Calculated properties

formula & symmetry & functional & result \\
\hline
ordered Ga0.5Al0.5N & P-4m2 & HSE06 & theoretical minimum direct band gap 4.07 eV; mass per unit volume 4.76 g cm⁻³; energy relative to competing phases 21 meV atom⁻¹ \\
UTiV2O10 & C2/c & HSE06 & theoretical minimum direct band gap 3.56 eV \\
Cs2Pb2Si4O11 & P1 & r2SCAN & theoretical minimum direct band gap 4.20 eV \\
BiO(NO3) & Cm & HSE06 & theoretical minimum direct band gap 2.55 eV \\
AlWO4 & C2/m & r2SCAN+D4 & theoretical minimum direct band gap 1.45 eV \\
Cs2ZnSb4O8 & P-4 & r2SCAN & theoretical minimum direct band gap 3.71 eV \\
ordered HgBr0.5Cl0.5 & I4mm & HSE06 & theoretical minimum direct band gap 3.74 eV \\
Zn2InSbO6 & R3 & r2SCAN & theoretical minimum direct band gap 1.94 eV \\